Calculated properties

With HISS, we obtain for BaCa$_2$Sn [Cmcm] ((001) biaxial strain, ε = +1.6%) an energy relative to the unstrained cell of 2.805 meV/atom and a mean in-plane stress, positive in tension of 0.656 GPa.
Calculations on CuGaMg$_4$ [I422] ((110) biaxial strain, ε = +1.6%) with DFT (r2SCAN) yield a lattice constant a of 6.604 Å, a lattice constant c of 5.292 Å, a density of 3.318 g/cm³, a mean distance to the nearest neighbour of 2.747 Å, a shortest distance from Cu to its first shell of neighbours of 2.646 Å and a longest distance from Cu to its first shell of neighbours of 2.816 Å.
With hybrid DFT (HSE06), we obtain for Cu$_2$NiSn [R3m] (7.5 GPa) a density of states within about 0.2 eV of the Fermi level of 0.305 states/eV per atom.
Calculations on C$_{10}$H$_{24}$Cu$_2$N$_4$O$_8$ [P-1] (4 GPa) with rVV10 (remark: not the ground state; doubtful: two programs disagree under rVV10) yield a mean electron effective mass of 2.89 electron masses.
Calculations on Cd$_4$Se$_3$Te [Cm] ((100) biaxial strain, ε = +1.2%) with Stillinger-Weber (force field) yield a volume of 29.7 Å³ per atom.
With DFT (r2SCAN), we obtain for AlCo$_4$Mn$_3$ [Cmmm] (Cmmm atomic arrangement with 33% mixed pairs) a net magnetic moment of 1.53 μB per atom.
Calculations on FLuS [P4/nmm] with hybrid DFT (HSE06) yield a bulk modulus of 117 GPa.
Calculations on C$_2$SiZr [P-4m2] with DFT (PBEsol) yield a formation energy of 0.07 eV per atom.
Calculations on SrHfS3 [R-3] with MACE-MPA-0 (machine-learned potential) yield a volume of 25.7 Å³ per atom.
With WC, we obtain for CoCuRu$_2$ [P4/mmm] a calculated band gap of 0.00 eV.
Calculations on Nb3Sb2 [R-3m] with DFT (PBEsol) yield a lowest optical phonon at the zone centre (negative if imaginary) of 58.48 cm⁻¹.
With DFT-LDA, we obtain for CaSe$_2$Te [P4mm] (lattice fixed to that of BaTeSe$_2$) (remark: doubtful: the k-mesh, or the interpolation on it, may be too coarse) a density of states within about 0.2 eV of the Fermi level of 0.011 states/eV per atom.